Calculated properties

| Crystal | Symmetry | Case | Functional | Result |
|---|---|---|---|---|
| NiCr3O6 | R3, No. 146 | transition: Néel | HSE06 fit to orders | Néel temperature in the mean-field approximation from a fit to HSE06 energies of magnetic configurations 190 K; Curie–Weiss temperature ΘCW from a spin-model fit to HSE06 energies of magnetic orders -13 K |
| FeRu | R-3m, No. 166 | - | r2SCAN | B0 226 GPa |
| MnPd4Te (001) surface | I4/mmm, No. 139 | - | r2SCAN | work function Φ 4.38 eV |
| Y2Ni2S5 | P42/m | - | r²SCAN+rVV10 | computed Eg (direct) 0.88 eV |
| Fe2AlB2 | I41/amd | - | r2SCAN | E(lowest non-altermagnetic order) − E(lowest altermagnetic order) -69.5 meV per magnetic atom |
| K2Na2VMo3O12 | Fmmm | - | HSE06 | computed band gap Eg 0.00 eV |
| La2Ni2Se5 | Pnma, No. 62 | - | r²SCAN+rVV10 | average volume per atom 21.9 A^3/atom |
| ThPt3 | Pm-3m | - | r2SCAN | formation energy -1.12 eV atom⁻¹ |
| ZrBe2C2 | P-3m1 | - | r2SCAN | formation energy -0.50 eV atom⁻¹ |
| CuZr2N3 | R-3m, No. 166 | - | r2SCAN | shear modulus μ 57 GPa; E-modulus 155 GPa |
| Fe3Rh4 | C2/m | (11-2) surface | r2SCAN | work function Φ 4.72 eV |
| ScNi2Si3 | I4/mmm, No. 139 | - | r2SCAN | formation energy -0.68 eV atom⁻¹ |